Computed values

- clean monoclinic HfO2(001), ordered monolayer of the carboxylic acid C11H5F17O2 (R-COOH → RCOO* + H*, R = 1H,1H,2H,2H-perfluorodecyl, H* on a surface anion), Γ = 2.53 molecules nm⁻², 2/cell: rev-vdW-DF2 (remark: includes a rearrangement of the surface) number of gauche dihedrals in the tail chains 0 per cell, average number of bonds between adsorbate and surface, Nb 2 per molecule, mean molecule–substrate oxygen–hafnium bond distance 2.19 Å
- adsorbate-free α-Al2O3(0001), ordered monolayer of the thiol C10H5F17S (R-SH → RS* + H*, R = 1H,1H,2H,2H-perfluorodecyl, H* on a surface anion), Γ = 2.56 molecules nm⁻², 1/cell: rev-vdW-DF2 number of gauche dihedrals in the tail chains 1 per cell, average number of bonds between adsorbate and surface, Nb 2 per molecule, bond distance between the adsorbate F and the surface Al 2.04 Å, bond distance between the adsorbate S and the surface Al 2.23 Å
- bare Cu2O(111), ordered monolayer of the carboxylic acid C5H10O2 (R-COOH → RCOO* + H*, R = butyl, H* on a surface anion), 3.23 molecules per nm², 1 per cell: rev-vdW-DF2 (remark: a non-stoichiometric surface may be more stable; includes a rearrangement of the surface) number of gauche dihedrals in the tail chains 0 per cell, average number of bonds between adsorbate and surface, Nb 1 per molecule, bond distance between the adsorbate O and the surface Cu 1.85 Å
- bare Cu(111), ordered monolayer of the thiol C8H18S (R-SH → RS* + ½ H2, R = octyl), 5.21 molecules per nm², 2 per cell: rev-vdW-DF2 (remark: without the metal adatoms that real thiolates bind) number of gauche dihedrals in the tail chains 0 per cell, average number of bonds between adsorbate and surface, Nb 3 per molecule, mean molecule–substrate sulfur–copper bond distance 2.40 Å
- bare Mo(110), ordered monolayer of the phosphonic acid C8H19O3P (R-PO(OH)2 → RPO3H* + ½ H2, R = octyl), 3.58 molecules per nm², 1 per cell: rev-vdW-DF2 number of gauche dihedrals in the tail chains 0 per cell, average number of bonds between adsorbate and surface, Nb 3 per molecule, mean molecule–substrate oxygen–molybdenum bond distance 2.24 Å
- clean W(110), ordered monolayer of the carboxylic acid C13H26O2 (R-COOH → RCOO* + ½ H2, R = dodecyl), Γ = 3.54 molecules nm⁻², 1/cell: rev-vdW-DF2 (remark: a carboxylate has bent over, and binds through its carbon too; a packing with broken molecules is lower, so the layer may not last) number of gauche dihedrals in the tail chains 0 per cell, average number of bonds between adsorbate and surface, Nb 6 per molecule, mean molecule–substrate oxygen–tungsten bond distance 2.18 Å, mean molecule–substrate carbon–tungsten bond distance 2.47 Å
- bare anatase TiO2(101), ordered monolayer of the thiol C12H23F3S (R-SH → RS* + H*, R = 12,12,12-trifluorododecyl, H* on a surface anion), 3.88 molecules per nm², 3 per cell: rev-vdW-DF2 (remark: protons moved, so the layer isn't quite the equation's product) number of gauche dihedrals in the tail chains 0 per cell, average number of bonds between adsorbate and surface, Nb 1 per molecule, mean molecule–substrate sulfur–titanium bond distance 2.64 Å
- clean monoclinic WO3(001), ordered monolayer of the thiol C6H5F9S (R-SH → RS* + H*, R = 1H,1H,2H,2H-perfluorohexyl, H* on a surface anion), Γ = 3.69 molecules nm⁻², 2/cell: rev-vdW-DF2 (remark: protons moved, so the layer isn't quite the equation's product) number of gauche dihedrals in the tail chains 0 per cell, average number of bonds between adsorbate and surface, Nb 1 per molecule, mean molecule–substrate sulfur–tungsten bond distance 2.84 Å